Computed values

Sn2ZrHfO8 in C2 / HSE06 hybrid DFT (remark: doubtful: it includes the strain energy of another functional's geometry) / enthalpy of mixing ΔH_mix from the C2/c end members ZrSnO4 and HfSnO4: 0.324 meV per atom